First-principles data

At the r2SCAN level, CoNi<sub>2</sub>Ga<sub>2</sub>Ge (Amm2, no. 38) (elements: Co and Ni) shows a ΔE for the lowest-energy Co↔Ni site swap of 0.05 eV.